- ordered Sn<sub>0.5</sub>Ge<sub>0.5</sub> (Pmna, no. 53), uniaxial strain ε = -1% along [010]: GFN1-xTB (tight binding) (remark: without LO-TO splitting) highest phonon wavenumber at q = 0 (without LO–TO splitting) 226 cm^-1
- K<sub>2</sub>Na<sub>2</sub>GeO<sub>4</sub> (C2/m, no. 12): r2SCAN meta-GGA (remark: without LO-TO splitting) highest phonon wavenumber at q = 0 (without LO–TO splitting) 551 cm^-1
- HfZrGe<sub>2</sub>O<sub>8</sub> (I-4m2, no. 119), biaxial ε<sub>∥</sub> = -3%, (100) plane: DFT (PBEsol) (remark: without LO-TO splitting) highest phonon wavenumber at q = 0 (without LO–TO splitting) 962 cm^-1
- ZrWGeS<sub>6</sub> (P3m1, no. 156): rVV10 (remark: without LO-TO splitting) highest phonon wavenumber at q = 0 (without LO–TO splitting) 371 cm^-1